CuTeSeCl in P2₁/c, freestanding sheet, 1L; rVV10; calculated energy gap 0.9 eV
Mg₂Pd₂Pt₄B in I4/mmm; HSE06; calculated energy gap 0.0 eV
Pt₅In in Cmmm, (010)-oriented surface, 17.9 Å slab; r2SCAN+D3(BJ)+SOC; calculated energy gap 0.0 eV
Mn2FeCo, (11-20) film, about 7 Å thick, with Ni for the outermost Mn; HSE06; calculated energy gap 0.0 eV
AgTlO₂ in R3̄m; BLYP; calculated energy gap 0.0 eV
CaPtAuAl₂ in Fmm2; r²SCAN; calculated energy gap 0.0 eV
HfSe2 in R-3m; rev-vdW-DF2; calculated energy gap 0.2 eV; vs measured: HfSe2 (1T): band gap 1.1 eV (indirect)
Nb₂TiVS₆O₂ in C2/m; r²SCAN; calculated energy gap 0.0 eV
Co3Pd3HfGe4 in Pm; PBEsol; calculated energy gap 0.0 eV
Nb₅W₄ in I4/mmm, (110)-oriented surface, 13.7 Å slab; r2SCAN+SOC; calculated energy gap 0.0 eV
ordered Ga₀.₇₅Al₀.₂₅P₀.₂₅Sb₀.₇₅ in P3m1, (112̄0)-oriented surface, 8.4 Å slab; LDA; calculated energy gap 1.0 eV
TlHF2 in I4/mcm, (100) surface, 5.9 Å film; r²SCAN; calculated energy gap 4.3 eV